Pd2Pt4Ge3 in Amm2, +2% uniaxial strain along [010], other dimensions held; DFT-PBEsol; density of states within about 0.2 eV of the Fermi level 0.229 states/eV per atom; energy relative to the unstrained cell 4.316 meV/atom; uniaxial stress, positive in tension 4.661 GPa
CdZn₇S₅Se₃ in P3m1; DFT-r2SCAN; volume 21.5 Å³ per atom
α-Y2Si2O7 in P-1, +0.5% uniaxial strain along [001]; DFT-r2SCAN (remark: without LO-TO splitting); highest zone-center phonon 1040 cm⁻¹
LaMnTiSn2 in I-4m2; mBEEF (remark: doubtful); magnetic moment 0.38 μB per atom
Ti₃Ir₂NiIn₂Si in Amm2, Pm ordered phase, 30% dissimilar pairs; DFT-r2SCAN; lattice constant a 3.031 Å; lattice constant b 12.76 Å; lattice constant c 7.272 Å; density 9.974 g/cm³; mean distance to the nearest neighbour 2.531 Å
ZrTiIr6 in Fm-3m, -1.6% uniaxial strain along [001]; revTPSS; calculated band gap 0.00 eV
Fe₅Si in Cmmm; PET-OMat-S (machine-learned potential); bulk modulus 154 GPa
pseudobrookite Sc₂TiO₅; SOGGA11 (remark: doubtful: it includes the strain energy of another functional's geometry); formation energy -2.99 eV per atom